Simulation summary

formula & system & theory & remark & smallest-magnitude principal value of the ¹⁷⁷Hf hyperfine tensor [MHz] & principal component of A(¹⁷⁷Hf) with the second-largest magnitude [MHz] & ¹⁷⁷Hf A-tensor eigenvalue of largest magnitude [MHz] \\
\hline
monoclinic HfO$_2$ & interstitial Ta atom, charge -2, spin 1/2, about C1 symmetry, nucleus: Hf with 7 O at 2.11 to 2.27 Å, 3.23 Å from the atom with the most spin & HSE06 & hardly checked against measurements for such a metal; this charge is never the stable one; the orbital term is left out, and may be large; the isotropic part lacks core polarization & -1.59 & -3.60 & 9.60 \\